When cubic BeRu3Ti4 [Im-3m, No. 229] is calculated with r²SCAN (remark: doubtful: it includes the strain energy of another functional's geometry), the energy of mixing from BeTi and RuTi in the Pm-3m structure is 20.64 meV/atom.